DFT results

indium zinc oxide (amorphous, 5 In per 1 Zn), O atom (neighbours In at 2.18 Å (which has 6 O), In at 2.23 Å (5 O), In at 2.28 Å (6 O), In at 2.29 Å (6 O)), defect-free, quenched sample 5, 1 eV broadening, energy scale calibrated to ZnO's measured peak | r2SCAN with half a core hole (remark: not checked against measurements; a learned potential made the glass) | peak cross-section of the O K-edge absorption (1st of 3 peaks) 1.22 Mb | peak cross-section of the O K-edge absorption (2nd of 3 peaks) 0.89 Mb | peak cross-section of the O K-edge absorption (3rd of 3 peaks) 0.45 Mb
the gas-phase protolysis TaFI4 + HF → TaF2I3 + HI | ωB97M-V//ωB97X-D3(BJ) (remark: this method missed its lab check on activation energies) | activation enthalpy at 298 K (from separated reactants, singlet path) -1.1 kJ/mol
*MoF6 → *MoF5 + *F on NH*-precovered Mo(321), 10.8 NH* nm⁻², 1.11 nm² cell | harmonic transition-state theory on r2SCAN+rVV10//rev-vdW-DF2 (remark: the same calculation in rev-vdW-DF2 missed its lab check on clean surfaces' barriers; the layer rearranges into a higher form than its reference, and a lower one may exist; may be too fast, as any rise to the separated fragments isn't counted; further bonds break past the saddle) | log10 of the forward rate constant in s⁻¹ (200 °C) -1.7 | log10 of the forward rate constant in s⁻¹ (300 °C) 0.5 | log10 of the forward rate constant in s⁻¹ (400 °C) 2.1 | log10 of the reaction probability per collision from the gas (300 °C, if the layer doesn't block it) 0.0
m-ZrO2, Pd_Zr center, charge +1, spin 1/2, about C1 symmetry, nucleus: Zr with 7 O at 2.03 to 2.39 Å, 2.39 Å from the atom with the most spin | r2SCAN on HSE06 geometries (remark: hardly checked against measurements for such a metal; a lower, rearranged state exists; the isotropic part lacks core polarization; in a test radical the isotropic part was over 25% off the all-electron value) | axial ⁹¹Zr hyperfine coupling b (A∥ = a + 2b) 0.45 MHz
hydroxylated α-cristobalite SiO2(101) (single silanols, 4.9 OH/nm²), band of the C-C stretch of CH3 bonded to C (mixed with the rock of CH3 bonded to C; the lower in wavenumber of 2 such; 3 modes per cell) at the reacting site after the step O-H* + Hf(OEt)4 → O-Hf(OEt)3* + EtOH, 1.6 nm² cell | DFT-PBEsol (remark: such values missed their lab check in r2SCAN+rVV10; the product may have lower forms) | harmonic wavenumber (intensity-weighted mean) 910 cm-1
Sn-doped BAs (F-43m, 6.25% of B sites substituted, 2.3×10²¹ cm⁻³), periodic array of neutral dopants, at the undoped r2SCAN lattice, no spin-orbit coupling | HSE06 on r2SCAN geometries (remark: this method missed its lab check) | calculated change in the band gap on doping (between the host-like band edges) -0.278 eV
cubic Co [Fm-3m], pair of substitutional titanium (replacing cobalt) and interstitial carbon atoms, 108-site supercell | PBEsol on rescaled r2SCAN geometries (remark: not checked against measurements) | binding energy (of the most stable configuration found, positive if they attract) 0.121 eV
amorphous Al2O3 capped with amorphous HfO2, O atom (bonded to 3 Al at 1.80 to 1.82 Å; 2.4 Å from the defect's centre; 3.9 Å into the amorphous Al2O3 from the other interface) at an O vacancy (charge 0; 5.1 Å into the amorphous Al2O3 from the interface) in a stack | r2SCAN ΔSCF on HSE06 geometries (remark: atoms' shifts narrowly missed their lab check; one small model of the interface) | core-level O 1s binding-energy shift (relative to the mean line inside the amorphous Al2O3 without the defect) -0.01 eV
layered hexagonal ZnO co-doped with 8.33 cat% Li and 8.33 cat% Y, held flat, stress-free, one quasi-random Zn40Li4Y4O48 cell | r2SCAN+rVV10 (remark: the same calculation in HSE06 missed its lab check) | calculated band gap (counting any defect levels) 1.42 eV
zinc-blende InP [F-43m], S migration by the interstitial mechanism, path: the lowest for long-range travel, charge 0 | DFT-PBEsol (remark: the same calculation in r2SCAN missed its lab check) | lowest principal value of the saddle's elastic dipole less the ground state's orientation average (positive if it expands the crystal) -3.0 eV | middle principal value of the saddle's elastic dipole less the ground state's orientation average (positive if it expands the crystal) 3.0 eV | highest principal value of the saddle's elastic dipole less the ground state's orientation average (positive if it expands the crystal) 3.5 eV
a single In adatom on monolayer h-BN | HSE06+D3(BJ)//r2SCAN+rVV10 (remark: the same calculation in r2SCAN+rVV10 missed its lab check on metal adatoms) | adsorption energy from the free atom (negative if bound) -0.417 eV
Si(100)-(2×1), with one OH and one H on each dimer, and every OH on the same side of the row, C atom (in a molecule with no bond to the surface; bonded to 3 H and Si; one of 3 alike) of intact adsorbed SiMe3(OMe), coverage 0.85 per nm² | HSE06 ΔSCF on r2SCAN+rVV10 geometries (remark: not checked against measurements; the surface is metastable, as it has a lower form) | core-level C 1s binding-energy shift (relative to C bonded to 3 H and Si in gaseous SiMe3(OMe)) -0.32 eV